DFT results

With M06-SX, we obtain for LiZrRhSn [F-43m] an electron band mass of 2.10 m_e.
Calculations on CuAlF4 [P-43m] (under 6 GPa) with DFT (LDA) yield an electron band mass of 0.51 m_e.
With rVV10, we obtain for CO2 [Pbcn] (-2.25% biaxial strain in the (100) plane) an electron band mass of 0.71 m_e.
With DFT-PBEsol, we obtain for Sr3HfSnO7 [I4mm] an electron band mass of 0.43 m_e.
With mTASK, we obtain for ordered MgSe0.125Te0.875 [Pmm2] (under uniaxial strain of +1.5% in the [010] direction) an electron band mass of 0.36 m_e.
Calculations on PbGe4O9 [C2] (+1.2% uniaxial strain along [100]) with LAK (remark: doubtful) yield an electron band mass of 1.93 m_e.
Calculations on Ba4Au2AsP [P2/m] with WC (remark: doubtful) yield an electron band mass of 0.22 m_e.
Calculations on C2As2F12N2Te4 [P21/c] (under 8 GPa) with rev-vdW-DF2 yield an electron band mass of 0.65 m_e.
With TASK, we obtain for InAsS [C2/m] an electron band mass of 0.25 m_e.
With DFT-HSE06, we obtain for RbY2TlSe4 [P-6m2] (ε_biax = +2% in the (11-20) plane) (remark: doubtful) an electron band mass of 0.80 m_e.
Calculations on calcium fluoride [Fm-3m] (ε_biax = +1.5% in the (110) plane) with DFT-r2SCAN yield an electron band mass of 0.56 m_e.
With optB88-vdW, we obtain for dimagnesium carbide [Fm-3m] (ε_biax = -1.5% in the (001) plane) an electron band mass of 0.26 m_e.
With DFT-HSE06, we obtain for PbSrInSbO6 [F-43m] (keeping the PbSrBiSbO6 lattice) an electron band mass of 0.22 m_e.
With DFT-r2SCAN, we obtain for Ca6MoWO12 [R-3] (under uniaxial strain of +2% in the [11-20] direction) (remark: doubtful) an electron band mass of 4.68 m_e.
With DFT-r2SCAN, we obtain for InGa2Al4P7 [Imm2] (remark: doubtful) an electron band mass of 0.37 m_e.
With TASK, we obtain for CaPtO3 [Cmcm] (strained +0.75% in shear between [100] and [010]) (remark: doubtful: the differences between the cells may be largely numerical noise or rounding) an electron band mass of 1.18 m_e.
Calculations on MgPb2Sn2Te5 [R3m] with mBEEF yield an electron band mass of 0.15 m_e.
With r2SCAN+D3(BJ)-ATM, we obtain for C10H6Te2 [P-1] an electron band mass of 1.75 m_e.
Calculations on LuCoGaO4 [Cm] with DFT-r2SCAN yield an electron band mass of 0.40 m_e.
With DFT (LDA), we obtain for SrSbS4 [P-1] (+3% biaxial strain in the (001) plane, other dimensions held) an electron band mass of 0.54 m_e.
With DFT-r2SCAN, we obtain for PbZrO3 [R-3] (+1% uniaxial strain along [0001]) an electron band mass of 0.97 m_e.
With HISS, we obtain for La3CuZrS7 [P63] an electron band mass of 0.66 m_e.
Calculations on Bi2SiN2O2 [P-3m1] (keeping the Bi2CN2O2 lattice) with DFT-PBEsol yield an electron band mass of 0.56 m_e.
Calculations on C8H7BrO2 [P-1] (at 2 GPa) with r2SCAN+D4 yield an electron band mass of 5.38 m_e.